Simulation summary

- gas-phase dissociation GeH2Et2 → GeH2Et + C2H5: CCSD(T)//ωB97X-D3(BJ) (remark: not checked against measurements) bond dissociation energy D_0 3.24 eV
- gas-phase dissociation Ir(EtCp)(CO)2 → Ir(CO)2 + EtCp: PBE0-D3(BJ)//ωB97X-D3(BJ) (remark: not checked against measurements) bond dissociation energy D_0 4.15 eV
- the gas-phase dissociation GeCl2(NH2) → GeCl2 + NH2: PBE0-D3(BJ)//ωB97X-D3(BJ) (remark: not checked against measurements) bond dissociation energy D_0 1.66 eV
- gas-phase dissociation La(iPr-fmd) → La + iPr-fmd, iPr-fmd: N,N'-diisopropylformamidinato: B2GP-PLYP-D3(BJ)//ωB97X-D3(BJ) (remark: not checked against measurements; a ground state's spin is unsure; spin-contaminated; an atom's spin-orbit lowering may be too small) bond dissociation energy D_0 4.73 eV